Calculated properties

Task: estimate the vdW-DF result for Cd2HgS2Te (space group Imm2) (remark: doubtful).
Answer: directional harmonic mean hole mass ⟨1/mh*⟩⁻¹ 0.129 m₀

Task: estimate the DFT (r2SCAN) result for the lanthanum aluminum indium oxide La4Al3InO12 (space group P-1) (remark: doubtful).
Answer: directional harmonic mean hole mass ⟨1/mh*⟩⁻¹ 2.278 m₀